r²SCAN gives Zr3Al3C5 [P63/mmc] a position of the reflectivity dip of 570 nm and a reflectance at the dip minimum of 25 %.